Calculated properties

tetragonal Ti₄CaSrBa₂O₁₂ in I4/mmm, No. 139; rigid-ion Morse (force field) (remark: doubtful: the cell and its end members may not have kept one structure); energy of mixing from BaSrTi2O6 and BaCaTi2O6 in the P4/mmm structure 0.844 meV/atom